Calculated properties

With r²SCAN+D4, we obtain for CdAl2SeTe3 (space group P1) an effective mass of electrons of 0.21 m_0.

Calculations on Ba2 Mg1 O1 Sr1 (space group P4/mmm) with SevenNet-0 (machine-learned potential) yield a Hill shear modulus of 13.55 GPa, a modulus of elasticity (Hill average) of 35.75 GPa, a maximum phonon frequency at Γ (simulation cell) of 201.0 cm^-1, a Poisson's ratio from the Hill-averaged bulk and shear moduli of 0.319, a polycrystalline longitudinal elastic wave velocity vl of 3.592 km/s and a polycrystalline transverse sound velocity of 1.852 km/s.